First-principles data

Formula & Symmetry & Method & Result \\
\hline
Rb$_3$KMg$_2$F$_9$ & P$\bar{3}$m1 & r2SCAN & saturation magnetization 0.049 T; P(E$_F$) -100 % \\
YMgPt4Si2 & Amm2 & r2SCAN & Re(ε) at 633 nm 0.76; ε$_2$ at 633 nm 17 \\
V$_{10}$Si$_6$N & P$\bar{3}$1m & r2SCAN & magnetic moment at the N site -0.03 μ_B \\
RbCaZrF$_7$ & Cmcm & r2SCAN & average QTAIM charge of Rb 0.93 e; average QTAIM charge of Ca 1.70 e; average QTAIM charge of Zr 2.89 e; average QTAIM charge of F -0.79 e \\